DFT results

LAK on r2SCAN geometries predicts that a Ga atom (bonded to 4 O; 2.69 Å from the defect) at an O vacancy (charge +2; the missing O was bonded to 1 Ga and 3 Zn; nearest metals Zn at 2.4 Å, Zn at 2.5 Å, Zn at 2.6 Å, Ga at 2.7 Å and In at 3.1 Å) in amorphous InGaZnO_x (In/Ga/Zn molar ratio 3/2/1) (remark: such values missed their lab check; a learned potential made the glass) has a quadrupole interaction constant C_Q of the ⁷¹Ga nucleus of 26.8 MHz.
r2SCAN+rVV10 gives m-ZrO2 (space group P21/c) with substitutional V at 6.25% of cation sites and N at 3.12% of anion sites (zero stress, one Zr30V2O62N2 special quasirandom structure (SQS)) a volumetric mass density of 5.748 g/cc and an effective polar optical phonon frequency of 346 1/cm.
PBEsol predicts that Pca2₁ Hf0.5Zr0.5O2 with 3.12% La on cation sites and 1.56% H on anion sites (σ = 0, Zr16Hf15LaO63H SQS (one configuration), homogeneous P reversal through P4_2/nmc) (remark: the same calculation in r2SCAN+rVV10 missed its lab check; real films switch at far lower fields) has an intrinsic coercive field from the maximum slope of the switching path, forward of 13.1 MV/cm and an intrinsic coercive field from max. dE/dP along the path, backward switching of 12.2 MV/cm.
HSE06 gives a B atom occupying a Si lattice site complexed with a Li interstitial in low quartz (silica) (charge -1, spin 1/2, about C1 symmetry, nucleus: Si with 4 O at 1.60 to 1.63 Å, 3.17 Å from the atom with the most spin) (remark: this charge is never the stable one; the isotropic part lacks core polarization) a weakest principal silicon-29 hyperfine coupling of -30.7 MHz, a ²⁹Si hyperfine parameter A_2 (principal values ordered by magnitude) of -31.0 MHz and a ²⁹Si HF tensor principal value A_ii (largest in magnitude) of -38.0 MHz.
HSE06 predicts that interstitial P in Ga7AlAs8 (space group F-43m) (an ordered alloy, with the pure elements as reservoirs) (remark: a lower state may be missing; not checked against measurements) has a defect formation enthalpy with the Fermi energy at midgap of 3.38 eV, a favored charge state for the Fermi level at the gap center of 1 e, a ΔE_f(q = +1) with the Fermi energy at the VBM of 2.64 eV, a ΔE_f(q = 0) with the Fermi energy at the VBM of 3.45 eV and a ΔE_f(q = -1) with the Fermi energy at the VBM of 4.32 eV.
r2SCAN on HSE06 geometries gives Al on Si's site next to a vacancy of O in ZrSiO4 (space group I41/amd) (charge 0, spin 1/2, about Cs symmetry) a total spin population on the Al atoms of 0.39 electrons, a total spin population on the O atoms of 0.30 electrons, a total spin population on the Si atoms of 0.01 electrons and a total spin population on the Zr atoms of 0.30 electrons.
LAK on r2SCAN geometries gives an O atom (bonded to 2 In and 1 Ga at 1.91 to 2.20 Å) in amorphous In-Ga-O with In:Ga = 2:1 (undefected host, quenched structure no. 3) (remark: such values missed their lab check; a learned potential made the glass) a C_Q (e²qQ/h) of ¹⁷O of 3.72 MHz.
HSE06 predicts that vanadium on Mo's site in free-standing monolayer MoSi2N4 (remark: such values missed their lab check) has a (0/-) acceptor level above the valence band of 0.73 eV, a (0/-) acceptor level below the conduction band of 1.55 eV and a (0/-1) charge transition level relative to the vacuum level of -5.07 eV.
r2SCAN-D4//ωB97X-D3(BJ) gives the gas-phase dissociative electron attachment e⁻ + Zr(SiH3)(NMe2)3 → Zr(NMe2)3⁻ + SiH3 (remark: not checked against measurements) a thermochemical threshold at 0 K of 2.63 eV.
ωB97X-D3(BJ) predicts that the gas-phase protolysis Ta((CH3)3CN)(N(CH3)2)3 + (CH3)2NNH2 → Ta(CH3N(CH3)NH)((CH3)3CN)(N(CH3)2)2 + HN(CH3)2 has a r_Ta–N (new bond in product 1) of 2.00 angstrom, a Mayer bond order of the first product's new tantalum–nitrogen bond of 1.17, a Hirshfeld atomic charge of tantalum in product 1 of 0.64 e, a length of the new hydrogen–nitrogen bond in the second reaction product of 1.01 angstrom and a Mayer bond index for the H-N bond formed in the second product of 0.98.
PBEsol on HSE06 geometries gives La on Al's site next to Y on Al's site in alpha-Al2O3 (space group R-3c) (charge +1, spin 1/2, about C1 symmetry, nucleus: La with 10 O at 2.15 to 3.01 Å, part of the defect, 4.1 Å from the atom with the most spin) an integrated spin magnetization in the atom's Voronoi volume of 0.042 electrons.
rev-vdW-DF2 predicts that the saddle-point geometry for N migrating into the ferromagnetic Co(0001) surface (most weakly held atom of an adsorbed N layer, 4.2 atoms per nm² (2 per cell), remainder left on the surface, between the shallow (≤ 2.15 Å) and deeper (2.15–4.3 Å) minima, both lowest-energy sites) has a h_N above the clean-surface top atomic plane of -2.18 angstrom, a N–Co NN distance of 1.71 angstrom, a distance between N and its nearest N neighbour in the adsorbed layer of 3.48 angstrom, a q_Bader(N) of -0.91 e and a change in the slab's magnetic moment of -4.7 μB.